Simulation summary

Compound & Symmetry & System & Method & Remark & Result \\
\hline
RuCo3Ni & R3m & - & PET-OMat-S (machine-learned potential) & - & formation energy 0.12 eV/atom \\
IrNTe & P2₁/c, #14 & - & PBEsol & without LO-TO splitting & highest zone-center phonon frequency 575 cm-1 \\
ZnCd5S2Te4 & P3m1 & - & PBEsol & - & density 5.569 g/cm³; mean distance to the nearest neighbour 2.617 Å; lattice constant a 4.379 Å; lattice constant c 21.58 Å; mean distance from the Zn site to its first shell of neighbours 2.326 Å \\
CaVIrGe₂ (calcium vanadium iridium germanide) & I4̄m2, #119 & - & LDA & - & volume 17.1 Å³/atom \\
CsAu₂P (cesium gold phosphide) & I4₁/amd, #141 & - & r2SCAN & - & lattice constant a 8.230 Å; lattice constant c 8.551 Å; density 6.397 g/cm³; mean distance to the nearest neighbour 2.691 Å \\
intermetallic CaMgCo₄ & F4̄3m, #216 & - & PBEsol & - & density 5.990 g/cm³; mean distance to the nearest neighbour 2.582 Å; lattice constant a 6.930 Å; mean distance from the Co site to its 6 nearest neighbours 2.450 Å \\
Sr₂Ca₂PBiO & I4mm, #107 & - & PBEsol & - & volume 25.6 Å³/atom \\
intermetallic Ti₅IrGa₂ & I4/mmm, #139 & - & PBEsol & - & volume 15.1 Å³/atom \\
Co3Ni3Pd2 & Pmmm & - & EAM (force field) & - & volume 12.1 Å³/atom \\
Hg₂Ge₂PAs₃ & P1, #1 & - & SevenNet-l3i5 (machine-learned potential) & - & shear modulus (Hill average) 18.53 GPa; Young's modulus (Hill average) 50.30 GPa; highest zone-centre vibration of the computed cell 314.6 cm⁻¹; energy relative to the C2 order with 50% unlike pairs 1.647 meV/atom; Poisson's ratio (Hill average) 0.357; longitudinal speed of sound in a polycrystal 3.591 km/s \\
CsK₂InBr₄ (cesium potassium indium bromide) & I4/mmm, #139 & at 4 gigapascals & PET-MAD-S 1.6+D3(BJ) (machine-learned potential) & - & volume 32.9 Å³/atom \\
intermetallic Mn₁₃Co₂ & C2/m, #12 & - & PET-OMat-S (machine-learned potential) & - & shear modulus (Hill average) 85.92 GPa; Young's modulus (Hill average) 201.0 GPa; Poisson's ratio (Hill average) 0.170; longitudinal speed of sound in a polycrystal 5.108 km/s; transverse speed of sound in a polycrystal 3.221 km/s; elastic Debye temperature 472.8 K \\
intermetallic Ni₅Au₃ & Cmmm, #65 & - & PBEsol & - & lowest optical phonon at the zone centre (negative if imaginary) 71.77 cm⁻¹ \\
InGa₂BSb₄ & P4̄m2, #115 & - & revTPSS & - & calculated band gap 0.00 eV \\
PNS2Cl6 & Immm & - & rev-vdW-DF2 & - & mean electron effective mass 0.68 m_e \\
MgNi2O3 & C2/c & - & PBEsol & not the ground state & volume 9.0 Å³/atom \\